DFT results

When CdZnSr4Ge4O2S12 in P-4, #81 is calculated with DFT (PBEsol), the ε(0) is 9.3.
When Cu2BeCl4 in I-42m, #121 is calculated with DFT (PBEsol), the ε(0) is 5.7.
In experiments on KCl (Fm-3m), the static permittivity is 5.03 (298 K, at 10 kHz). We ran DFT (PBEsol) on rock-salt potassium chloride in Fm-3m, #225 and found that its ε(0) is 5.2.
When PbSbO2I in Cmcm, #63 is calculated with DFT (PBEsol), the ε(0) is 26.7.
We ran DFT (PBEsol) on NaCuAgPS4 in I-4 and found that its ε(0) is 9.9.
When Cs2SiH2F4 in C2/m is calculated with DFT (PBEsol), the ε(0) is 6.8.
When PdBaO3 in P63mc, #186 is calculated with DFT (PBEsol), the ε(0) is 14.8.
When HgMg3TeSe3 in R3m, #160 is calculated with DFT (PBEsol) (remark: doubtful), the ε(0) is 10.5.
When Zn6Se5Te in P31m is calculated with DFT (PBEsol) (remark: doubtful), the ε(0) is 10.3.
When Hf3Ba2O8 in C2/m, #12 is calculated with DFT (PBEsol), the ε(0) is 15.5.
We ran DFT (PBEsol) on In2Al3GaP4As2 in C2 (remark: doubtful) and found that its ε(0) is 12.6.
When TiInCu3Se4 in P-43m, #215 is calculated with DFT (PBEsol) (remark: doubtful), the ε(0) is 12.4.